Simulation summary

- Sb6SeTe8 (C2/m, monoclinic), nanosheet, 1L nanosheet: TASK ionization energy 4.9 eV
- Co8NiB2Si4 (I-42m), neutral Co vacancy, 30-atom cell: r²SCAN N(E) within ~0.4 eV of E_F 0.757 states/eV per atom
- Ti2Ni2Sn (P4_2/mnm, tetragonal), (100) facet, t_film = 6.7 Å: LDA (remark: doubtful: it includes the strain energy of another functional's geometry) specific surface energy 2.2 J/m2
- ZrCo2BSi (I4mm, tetragonal), point defect Zn_Co, 1/10 substitution: HSE substitution energy E_sub 1.4 eV
- Hf2NbVN4 (Cm, monoclinic), (010) facet, t_film = 4.7 Å: rMS-RPBEl N(E) within ~0.2 eV of E_F 0.490 states/eV per atom
- Ta3NbV (C2/m, monoclinic): mBEEF N(E) within ~0.2 eV of E_F 1.458 states/eV per atom
- CdBe2SeS2 (Cc): HSE hole effective mass (harmonic mean over directions) 0.883 m₀, excess enthalpy over a mechanical mixture of Cc CdBe2S3 and Cc CdBe2Se3 18.52 meV atom⁻¹
- BaZn2Al5 (Immm, orthorhombic): PET-MAD-S 1.6 (machine-learned potential) volume per atom 20 Å³ per atom